DFT results

According to rev-vdW-DF2 on r2SCAN+rVV10 geometries, one Ne atom in low-density non-crystalline SiO2 (most stable location in one simulation box, center-to-nearest-atom distance in undisturbed glass: 2.91 Å, shortest contact: Ne···O 2.93 Å) (remark: not checked against measurements; the glass is a bond-switching model) has an insertion energy (from the gas phase, negative when bound) of -0.07 eV.